Calculated properties

compound	space group	system	method	remark	result
orthorhombic ZrNbWAl9	Fmm2	-	HSE06	-	theoretical band gap 0.00 eV
tetragonal YV2Al4	I4/mmm	-	mBEEF	-	density of states within about 0.2 eV of the Fermi level 0.550 states/eV per atom
orthorhombic TaRh2B4	Immm	uniaxial strain ∥ [001]: -1.5%	PBEsol	-	density of states within about 0.2 eV of the Fermi level 0.216 states/eV per atom; energy relative to the unstrained cell 3.158 meV/atom; uniaxial stress, positive in tension -7.309 GPa
tetragonal CsRbGeCl4	I4mm	-	HISS	-	hole mass (harmonic mean over directions) 0.245 m_e; highest zone-centre vibration of the computed cell 219.9 cm⁻¹
cubic Tl2SBr6	Fm-3m	-	PBEsol	-	volume 28.4 Å³ per atom
monoclinic tantalum(V) oxide (Ta2O5)	C2/m	(100) biaxial strain, ε = +2%	PBEsol	-	energy relative to the unstrained cell 6.036 meV/atom; mean in-plane stress, positive in tension 2.674 GPa
cubic MgZrNi2	Fm-3m	-	LDA	-	density of states within about 0.2 eV of the Fermi level 0.677 states/eV per atom; mean Fermi velocity 4.681 10⁵ m/s
TiWSi4	F222	-	PBEsol	without LO-TO splitting	highest zone-center phonon 453 cm⁻¹
monoclinic YIn5O9	Cm	-	r²SCAN+D3(BJ)-ATM	-	mean electronic relative permittivity 4.613; long-wavelength refractive index (mean over directions) 2.148
GaAl5Sb6	C222	-	rev-vdW-DF2	-	volume 30.1 Å³ per atom
tetragonal ZnFeSb	P4/nmm	same cell size and shape as CuFeSb	r²SCAN	-	theoretical band gap 0.00 eV
orthorhombic zinc tin nitride	Pna21	-	PET-MAD-S 1.6 (machine-learned potential)	-	volume 13.5 Å³ per atom